DFT results

crystal & symmetry & method & volume [A^3/atom] \\
\hline
Cl6CuNiTl2 & I4/mmm & r2SCAN+U & 23.3 \\